Simulation summary

| compound | symmetry | functional | result |
|---|---|---|---|
| scandium aluminate | #148 | r2SCAN meta-GGA | rms displacement along one axis at 298 K (Sc) 0.062 Å; rms displacement along one axis at 298 K (Al) 0.059 Å; rms displacement along one axis at 298 K (O) 0.067 Å |
| Ba1 Mg1 Si1 | #62 | r2SCAN meta-GGA | rms displacement along one axis at 298 K (Ba) 0.115 Å; rms displacement along one axis at 298 K (Mg) 0.119 Å; rms displacement along one axis at 298 K (Si) 0.105 Å |
| Sr3Si2P4 | C2/c | r2SCAN+rVV10 | rms displacement along one axis at 298 K (Sr) 0.099 Å; rms displacement along one axis at 298 K (Si) 0.084 Å; rms displacement along one axis at 298 K (P) 0.090 Å |
| Pt3Si | C2/m | r2SCAN meta-GGA | rms displacement along one axis at 298 K (Pt) 0.073 Å; rms displacement along one axis at 298 K (Si) 0.082 Å |
| NGO | #62 | r2SCAN meta-GGA | rms displacement along one axis at 298 K (Nd) 0.067 Å; rms displacement along one axis at 298 K (Ga) 0.059 Å; rms displacement along one axis at 298 K (O) 0.075 Å |
| Ge1 Se4 Zn2 | #121 | r2SCAN meta-GGA | rms displacement along one axis at 298 K (Zn) 0.114 Å; rms displacement along one axis at 298 K (Ge) 0.097 Å; rms displacement along one axis at 298 K (Se) 0.102 Å |
| iron(III) selenate | #148 | r2SCAN+U | rms displacement along one axis at 298 K (Fe) 0.084 Å; rms displacement along one axis at 298 K (Se) 0.082 Å; rms displacement along one axis at 298 K (O) 0.122 Å |
| CaAl2O4 | P63 | r2SCAN meta-GGA | rms displacement along one axis at 298 K (Ca) 0.096 Å; rms displacement along one axis at 298 K (Al) 0.074 Å; rms displacement along one axis at 298 K (O) 0.097 Å |
| Al3 N1 O3 | #62 | r2SCAN meta-GGA | rms displacement along one axis at 298 K (Al) 0.055 Å; rms displacement along one axis at 298 K (O) 0.059 Å; rms displacement along one axis at 298 K (N) 0.056 Å |
| Al1 Mn1 S4 Y1 | #74 | r2SCAN meta-GGA | rms displacement along one axis at 298 K (Y) 0.095 Å; rms displacement along one axis at 298 K (Mn) 0.122 Å; rms displacement along one axis at 298 K (Al) 0.088 Å; rms displacement along one axis at 298 K (S) 0.094 Å |
| barium triflate | #15 | r2SCAN+rVV10 | rms displacement along one axis at 298 K (Ba) 0.142 Å; rms displacement along one axis at 298 K (C) 0.185 Å; rms displacement along one axis at 298 K (S) 0.135 Å; rms displacement along one axis at 298 K (O) 0.162 Å; rms displacement along one axis at 298 K (F) 0.246 Å |
| MnP-type molybdenum monoarsenide | - | r2SCAN meta-GGA | rms displacement along one axis at 298 K (Mo) 0.063 Å; rms displacement along one axis at 298 K (As) 0.065 Å |
| Sn1 Te4 Y2 | #12 | r2SCAN+rVV10 | rms displacement along one axis at 298 K (Y) 0.115 Å; rms displacement along one axis at 298 K (Sn) 0.138 Å; rms displacement along one axis at 298 K (Te) 0.113 Å |
| Ca1 Co4 Cu3 O12 | #204 | r2SCAN+U | rms displacement along one axis at 298 K (Ca) 0.076 Å; rms displacement along one axis at 298 K (Cu) 0.055 Å; rms displacement along one axis at 298 K (Co) 0.049 Å; rms displacement along one axis at 298 K (O) 0.070 Å |
| tetragonal tungsten disilicide | #139 | r2SCAN meta-GGA | rms displacement along one axis at 298 K (W) 0.042 Å; rms displacement along one axis at 298 K (Si) 0.058 Å |
| In1 O6 Pd1 Ta1 | #102 | r2SCAN meta-GGA | rms displacement along one axis at 298 K (Pd) 0.050 Å; rms displacement along one axis at 298 K (In) 0.063 Å; rms displacement along one axis at 298 K (Ta) 0.056 Å; rms displacement along one axis at 298 K (O) 0.076 Å |
| columbite-type NiV2O6 | Pbcn | r2SCAN+U | rms displacement along one axis at 298 K (Ni) 0.068 Å; rms displacement along one axis at 298 K (V) 0.062 Å; rms displacement along one axis at 298 K (O) 0.074 Å |
| Ca2ZnMoO6 | P21/c | r2SCAN meta-GGA | rms displacement along one axis at 298 K (Ca) 0.088 Å; rms displacement along one axis at 298 K (Zn) 0.080 Å; rms displacement along one axis at 298 K (Mo) 0.062 Å; rms displacement along one axis at 298 K (O) 0.085 Å |
| Ba5Ta4O15 | P-3m1 | r2SCAN meta-GGA | rms displacement along one axis at 298 K (Ba) 0.080 Å; rms displacement along one axis at 298 K (Ta) 0.058 Å; rms displacement along one axis at 298 K (O) 0.088 Å |
| Bi2 Cl1 O4 Pr1 | #123 | r2SCAN meta-GGA | rms displacement along one axis at 298 K (Pr) 0.079 Å; rms displacement along one axis at 298 K (Bi) 0.081 Å; rms displacement along one axis at 298 K (O) 0.088 Å; rms displacement along one axis at 298 K (Cl) 0.145 Å |
| O10 P2 Sn5 | #2 | r2SCAN meta-GGA | rms displacement along one axis at 298 K (Sn) 0.134 Å; rms displacement along one axis at 298 K (P) 0.121 Å; rms displacement along one axis at 298 K (O) 0.143 Å |
| byströmite (magnesium antimonate) | - | r2SCAN meta-GGA | rms displacement along one axis at 298 K (Mg) 0.067 Å; rms displacement along one axis at 298 K (Sb) 0.050 Å; rms displacement along one axis at 298 K (O) 0.071 Å |
| Fe1 Mn2 O6 Sb1 | #14 | r2SCAN+U | rms displacement along one axis at 298 K (Mn) 0.085 Å; rms displacement along one axis at 298 K (Fe) 0.066 Å; rms displacement along one axis at 298 K (Sb) 0.054 Å; rms displacement along one axis at 298 K (O) 0.084 Å |
| Au1 Cu1 S1 | #63 | r2SCAN meta-GGA | rms displacement along one axis at 298 K (Cu) 0.177 Å; rms displacement along one axis at 298 K (Au) 0.158 Å; rms displacement along one axis at 298 K (S) 0.161 Å |
| F2 O6 P2 Pt1 | #147 | r2SCAN+rVV10 | rms displacement along one axis at 298 K (Pt) 0.071 Å; rms displacement along one axis at 298 K (P) 0.077 Å; rms displacement along one axis at 298 K (O) 0.100 Å; rms displacement along one axis at 298 K (F) 0.115 Å |
| sodium zinc phosphate | #14 | r2SCAN meta-GGA | rms displacement along one axis at 298 K (Na) 0.128 Å; rms displacement along one axis at 298 K (Zn) 0.101 Å; rms displacement along one axis at 298 K (P) 0.090 Å; rms displacement along one axis at 298 K (O) 0.124 Å |
| KNaO | P4/nmm | r2SCAN meta-GGA | rms displacement along one axis at 298 K (K) 0.157 Å; rms displacement along one axis at 298 K (Na) 0.115 Å; rms displacement along one axis at 298 K (O) 0.112 Å |
| Cl4 Cs2 Mg1 | #62 | r2SCAN+rVV10 | rms displacement along one axis at 298 K (Cs) 0.195 Å; rms displacement along one axis at 298 K (Mg) 0.153 Å; rms displacement along one axis at 298 K (Cl) 0.213 Å |
| Mg1 O6 Pt3 | #65 | r2SCAN meta-GGA | rms displacement along one axis at 298 K (Mg) 0.090 Å; rms displacement along one axis at 298 K (Pt) 0.050 Å; rms displacement along one axis at 298 K (O) 0.066 Å |
| Ba3 Pt1 S2 | #71 | r2SCAN+rVV10 | rms displacement along one axis at 298 K (Ba) 0.105 Å; rms displacement along one axis at 298 K (Pt) 0.120 Å; rms displacement along one axis at 298 K (S) 0.108 Å |
| Ga1 Si1 Y1 | #74 | r2SCAN meta-GGA | rms displacement along one axis at 298 K (Y) 0.076 Å; rms displacement along one axis at 298 K (Ga) 0.100 Å; rms displacement along one axis at 298 K (Si) 0.082 Å |
| Y4GeO8 | Pnma | r2SCAN meta-GGA | rms displacement along one axis at 298 K (Y) 0.068 Å; rms displacement along one axis at 298 K (Ge) 0.065 Å; rms displacement along one axis at 298 K (O) 0.086 Å |